DFT results

DD-PBE0 on HSE06 geometries run on hafnium dioxide (HfO₂) [Pca2₁], Ta on the Hf site paired with N on the O site, charge +1, spin 1/2, on the O site with 3 Hf at a mean 2.10 Å, about C1 symmetry (remark: the electron may be partly the host's own) finished: net spin on all the Hf atoms = -0.01 electrons, net spin on all the N atoms = 0.82 electrons, net spin on all the O atoms = 0.20 electrons, net spin on all the Ta atoms = -0.01 electrons